Calculated properties

compound	symmetry	system	method	remark	result	measured
GaMe3 adsorbed on bare amorphous Al2O3	-	molecularly adsorbed at 0.90 per nm²	ωB97M-V//r²SCAN+rVV10	not checked against measurements; partly dissociated, with a bond stretched by over 18%; one small patch, and a learned potential made the glass; at best metastable, as a reacted form is lower in r2SCAN+rVV10	adsorption energy E_ads (negative = exothermic) -1.84 eV	-
[Co(C2H3O2)3(H2O)3]⁻ in aqueous solution	-	octahedral, quartet, ligand bound by 3 carboxyl O; ligand, in any protonation state: acetate	ωB97M-V/SMD//B3LYP-D4 with 12 explicit outer waters	-	net IAO charge on the outer-sphere waters -0.35 e	-
gallium zinc oxide (amorphous, 1 Ga per 1 Zn)	-	O atom (bonded to 1 Ga and 3 Zn; 3.33 Å from the defect) at interstitial H (charge +1; as a hydroxyl; nearest metals Zn at 2.5 Å, Ga at 2.5 Å, Ga at 2.5 Å, Ga at 2.6 Å and Zn at 2.8 Å)	LAK on r²SCAN geometries	such values missed their lab check; a learned potential made the glass; includes a lasting rearrangement of the glass	¹⁷O C_Q -3.12 MHz	-
dissociation SiHCl3* → SiCl3* + H* on the mixed Ru/Si-terminated RuSi(110) surface (CsCl structure) precovered with 3.1 PF3 per nm²	-	0.97 nm² of surface per periodic cell	harmonic transition-state theory on r²SCAN+rVV10//rev-vdW-DF2	the same calculation in rev-vdW-DF2 missed its lab check on clean surfaces' barriers; may be too fast, as any rise to the separated fragments isn't counted	log10 of the rate constant of the forward reaction in s⁻¹ at 200 °C 9.9; log10 of the rate constant of the forward reaction in s⁻¹ at 300 °C 10.1; log10 of the rate constant of the forward reaction in s⁻¹ at 400 °C 10.3; log10 of the reactive uptake coefficient at 300 °C, excluding site blocking by the layer -1.8	-
amorphous 3:2:1 indium-gallium-zinc oxide	-	O atom (neighbours Ga at 1.86 Å (which has 4 O), Zn at 2.10 Å (5 O), In at 2.13 Å (6 O), In at 2.44 Å (5 O)), pristine structure from quench run 2, 1 eV line broadening, absolute energy scale set by the measured peak of ZnO	r²SCAN with half a core hole	not checked against measurements; a learned potential made the glass	O K-edge XANES peak height (absolute cross section, peak 1 of 3) 1.08 Mb; maximum cross-section σ_max of O K-edge absorption peak 2 of 3 0.87 Mb; maximum cross-section of the 3rd of 3 peaks in the O K-edge absorption spectrum 1.10 Mb	-
Er-doped polar orthorhombic ZrO2 (Pca2₁) with Er on 6.25% of cation sites and charge-compensating vacancies on 1.56% of O sites	-	uniform cation-plane-crossing switching path through Pbcm (oxygen crosses), (001) film, ε_biax = -2%, one quasirandom Zr30Er2O63 cell	r²SCAN+rVV10	not checked against measurements	ferroelectric switching barrier 120.7 meV per formula unit; energy of the switched state relative to the initial state, with the dopant sites unchanged 1.8 meV per formula unit; Psp (half the switching charge along c) 65.5 μC cm⁻²	-
a-InGaZnO4 at a low density of 5.24 g/cm³	-	Ga atom (bonded to 4 O; 3.98 Å from the defect) at an O vacancy with one H 2.5 Å away (charge -1; as H on metal; the missing O was bonded to 2 In and 2 Zn; the metals nearest to the vacant site are In at 1.7 Å, Zn at 1.8 Å, In at 2.1 Å, Zn at 2.3 Å and Ga at 3.4 Å)	HSE06 on r²SCAN geometries	such values missed their lab check; a learned potential made the glass; it may ionize in a larger cell; metals trap two of the electrons, and in HSE06 such forms are almost never as stable as charge +1	⁷¹Ga NMR quadrupolar coupling parameter C_Q 5.8 MHz	-
ceria (CeO2)	#225	substitutional scandium on the cerium site (ScCe), total spin moment of 1 μB in the 0 charge state and 0 μB in the -1 charge state	DD-r²SCAN	such values missed their lab check	ħΩ (charge 0, 0/-1 configuration coordinate) 31 meV; energy released on relaxing charge state -1 from the equilibrium geometry of charge state 0 to its own 1.44 eV; Huang–Rhys factor in charge state -1, starting from the geometry of charge state 0 39; ħΩ (charge -1, 0/-1 configuration coordinate) 34 meV; PL FWHM (0 K, electron capture, initial charge 0) 0.57 eV	-
diamond-cubic Ge	Fd-3m	Ni on Ge's site, in its lowest form at each charge	hybrid DFT (HSE06)	the spin is unsure	(-/2-) defect level above the top of the valence band 0.35 eV; pressure coefficient of the (-1/-2) charge transition level with respect to the valence band edge 25 meV/GPa; pressure coefficient of EC − ε(-1/-2) 25 meV/GPa	Ge (Fd-3m): defect level above the valence band 0.44 eV (for Ni, acceptor, second ionization level (E2))
SnO2(110) (rutile, fluorinated, F coverage 9.3 nm⁻²)	-	reaction Sn* + 4 F* + SiI4(g) → Sn vacancy + SnF3I(g) + SiFI3(g) at a top Sn atom (originally bonded to 5 O and 1 F), simulation cell with a 1.29 nm² cross-section parallel to the surface	HSE06-D3(BJ)//r²SCAN+rVV10	r2SCAN+rVV10 missed its lab check on which materials etch; sensitive to the slab's thickness	overall energy of reaction per atom etched 4.50 eV	-
V2N	#162	substitutional hafnium on the vanadium site (Hf_V)	PBEsol on r²SCAN geometries	not checked against measurements	dissolution energy of Hf with elemental bulk Hf and V as reference states 0.41 eV	-
AlSb	-	iron in an interstitial position (Fe_i), charge-neutral, N↑ − N↓ = 2	DFT (PBEsol)	-	Fe self-force constant (same in all directions) 1.8 eV/Å²	-
solid Sc(C5HMe4)3 (C5HMe4 has SMILES Cc1c(C)c(C)[cH-]c1C)	-	molecular crystal, R-3 symmetry, primitive-cell Z = 2, hypothetical structure with the Lu analogue as template	r²SCAN-D4//rev-vdW-DF2	the same calculation in rev-vdW-DF2 missed its lab check on differences between like compounds	electronic energy change on sublimation (no vibrational terms) 133.1 kJ mol⁻¹; enthalpy of sublimation at 298 K 127.8 kJ mol⁻¹; static sublimation energy (D4 dispersion term only) 91.7 kJ mol⁻¹	-
indium zinc oxide (amorphous, 2 In per 1 Zn)	-	O atom (neighbours Zn at 2.01 Å (which has 3 O), Zn at 2.02 Å (4 O), In at 2.24 Å (5 O), In at 2.28 Å (6 O); 2.65 Å from the defect) at an O vacancy with one H 2.7 Å away (charge -1; as H on metal; the missing O was bonded to 3 In and 1 Zn; the metals nearest to the vacant site are In at 1.5 Å, In at 2.1 Å, Zn at 2.2 Å, In at 2.4 Å and In at 3.7 Å)	HSE06 ΔSCF on r²SCAN geometries	not checked against measurements; a learned potential made the glass; it may ionize in a larger cell; metals trap two of the electrons, and in HSE06 such forms are almost never as stable as charge +1; without the cell's charged background, about 0.2 eV higher per unit of positive charge	O 1s chemical shift in binding energy, referenced to the average of all O sites in the defect-free film -0.21 eV	-
H interstitial near the Al2SiO5/GaN(0001) interface	-	Ga-face (0001) GaN against a-Al2SiO5, interface 1, 5.0 Å into the amorphous side, neighbours 1 O (charge +1) or 1 Si (charge -1)	hybrid DFT (HSE06)	one site in one model; one charge is only metastable; this method missed its lab check	(+1/-1) charge transition level above the VBM of GaN 3.26 eV; CTL (+1/-1) depth below the GaN CBM -0.05 eV; defect level (+1/-1) above EV of a-Al2SiO5 4.12 eV; Ec − E(+1/-1), amorphous Al2SiO5 1.60 eV	-
elementary step CNH2* → CNH* + H* at the Si/Ti-terminated (0001) surface of Ti5Si3	-	-	rev-vdW-DF2	not checked against measurements; the program warned about an electronic state; an adsorbed atom has sunk below the surface	reaction energy at infinite separation of the adsorbed species -1.72 eV	-
Mo_Sn-doped Zn2SnO4 (P4122) at 25% site fraction, 3.1×10²¹ Mo/cm³	-	neutral dopants on a regular lattice, r2SCAN cell of the dopant-free crystal, SOC off	TASK on r²SCAN geometries	not checked against measurements	calculated mean energy of the lowest majority-spin Mo d level in the gap above the valence band edge 1.92 eV; calculated bottom of the lowest majority-spin Mo d level in the gap (above the valence band edge) 1.78 eV; calculated upper bound of the lowest majority-spin Mo d level within the band gap, measured from the VBM 2.04 eV; filling of the lowest spin-majority Mo d state in the bandgap 100 %; share on Mo of the lowest majority-spin Mo d level in the gap 73 %	-
Mg on Ga's site with added H near the interface of Al2O3 on GaN(0001)	-	0.6 Å from the Al2O3/Ga-face GaN(0001) interface (interface 1), on the GaN side	HISS	one site in one model; shallow levels aren't counted	defect charge q stable over the whole GaN bandgap 0.00 e	-
gaseous GeH(NMe2)	-	name: (dimethylamido)hydridogermanium	G0W0@ωB97X-D3(BJ)//ωB97X-D3(BJ)	not checked against measurements	negative of the energy of occupied level 10 relative to vacuum, counted from the highest, degenerate levels grouped 20.7 eV; negative of the energy of occupied level 11 relative to vacuum, counted from the highest, degenerate levels grouped 23.1 eV; negative of the energy of occupied level 12 relative to vacuum, counted from the highest, degenerate levels grouped 27.8 eV	-
Ta(CH3)3Cl2 adsorbed on Si-terminated TaSi2(10-12) precovered with 3.9 N(CH3)2 per nm²	-	1.53 nm² cell	optB88-vdW//rev-vdW-DF2	the same calculation in rev-vdW-DF2 missed its lab check on clean surfaces	E_ads (negative if bound) -0.68 eV	-
the aqueous conversion of [Co(C5H7NO4)(H2O)3] (octahedral, quartet, ligand bound by 1 amine N and 2 carboxyl O) to [Co(C5H7NO4)(H2O)5] (octahedral, quartet, ligand bound by 1 carboxyl O)	-	balanced by liquid water; ligand, in any protonation state: L-glutamate	LC-ωPBE-D3(BJ)/SMD//B3LYP-D4 with no outer waters	not checked against measurements	ΔG°(25 °C) 50.4 kJ mol⁻¹	-
the reaction BH3* → BH2* + H* on Rh(211) precovered with 1.7 hfac per nm²	-	1.78 nm² cell, hfac: hexafluoroacetylacetonate	RPBE//rev-vdW-DF2	the layer has a lower arrangement that the search missed; the search may have missed a lower arrangement of the layer	forward activation barrier from the adsorbed reactant 0.23 eV; reverse Ea relative to isolated adsorbed products 0.42 eV	-
unsupported 8-cation-layer (101) slab cleaved from ferroelectric o-HfO2 (Pca21)	-	polar axis [001], H2O-covered surfaces (4 H2O/36 Å² each)	one-shot HSE06 on r²SCAN+rVV10 orbitals and geometries	not checked against measurements; it may have no barrier to the lower form; some molecules are loosely bound and turn easily; sensitive to the arrangement of H; only metastable; the k-mesh can miss a band edge	electron affinity from the bulk CBM at the negative polar surface 1.44 eV	-
O interstitial in 10:1:1 (In:Ga:Zn) amorphous In-Ga-Zn oxide	-	site hosting a peroxo group at defect charge 0, each O bound to two In (2.17, 2.21 Å for one and 2.16, 2.24 Å for the other), Fermi level at the bottom of the conduction band, with respect to 1/2 O2	DD-PBE0	a learned potential made the glass; not checked against measurements, and a related check on crystals missed; one site in one model	E_f (q = -2) -0.59 eV	-